First-principles data

Q: What does PBEsol on HSE06 geometries give for a Si–Si defect pair (Si_Hf–Si_Hf) in monoclinic hafnium oxide (charge -1, spin 1/2, about C1 symmetry, nucleus: O with 1 Si at 1.70 Å and 2 Hf at 2.11 to 2.15 Å, 1.7 Å from the atom with the most spin) (remark: this charge is never the stable one)?
A: The ¹⁷O A_iso is -27.1 MHz, the anisotropic ¹⁷O hyperfine coupling constant b (A∥ = a + 2b) is -7.71 MHz, the ¹⁷O quadrupole coupling constant is 2.15 MHz and the Voronoi spin population of the atom is 0.048 electrons.